Computed values

With HSEsol, we obtain for trigonal InRb₂H₃ [P3̄m1, No. 164] a computed E_gap of 1.2 eV.
With PBE, we obtain for cubic ArAl₂F₆ [Fd3̄m, No. 227] an enthalpy of formation of -3.1 eV/atom.
In experiments on KSbS2 (C2/c), the density is 3.19 g/cm³ (direct density measurement). Calculations on rhombohedral KSbS₂ [R3̄m, No. 166] with r2SCAN+rVV10 yield a ρ of 3.64 g/cm^3 and a crystal binding energy relative to isolated atoms of 3.27 eV/atom.
With PBEsol+DMFT at 600 K with a fixed double counting, paramagnetic, we obtain for VN2H2 [P-3m1] (double counting: fixed, kelvin: 600) an Eg (DMFT, paramagnetic) of 0.0 eV, a mass enhancement m*/m from DFT+DMFT of 2.1, a DMFT electronic specific heat coefficient per formula unit of 16.9 mJ/(mol K²), a largest long-lived local moment along one axis in paramagnetic DMFT of 0.6 μ_B and a highest DMFT-calculated instantaneous local moment along the quantization axis of 1.70 μ_B.